First-principles data

GB diffusion of Ge in the Σ5 (210)[001] symmetric tilt GB of fcc Al by DFT-PBEsol (remark: the same calculation in r2SCAN missed its lab check) => migration barrier of the pair of substitutional Ge and a vacancy on Al sites (along [001]) 0.49 eV, migration barrier of the pair of substitutional Ge and a vacancy on Al sites (along [1-20]) 0.54 eV, migration barrier of the Ge interstitial or interstitialcy (along [001]) 0.38 eV, migration barrier of the Ge interstitial or interstitialcy (along [1-20]) 0.70 eV